Calculated properties

LAK with a full core hole on r2SCAN geometries predicts that an O atom (neighbours Zn at 2.02 Å (which has 4 O), In at 2.11 Å (5 O), In at 2.12 Å (5 O), In at 2.27 Å (5 O); 2.54 Å from the defect) at an O vacancy (charge +2; the missing O was bonded to 3 In; nearest metals In at 2.1 Å, In at 2.2 Å, In at 2.2 Å, Zn at 3.0 Å and In at 3.2 Å) in amorphous InGaZnO4 (a-InGaZnO4) (remark: such values missed their lab check; a learned potential made the glass) has a shift of the onset of the O K-edge absorption (relative to the same atom without the defect) of -0.37 eV and a shift of the centroid of the O K-edge absorption (relative to the same atom without the defect) of -0.36 eV.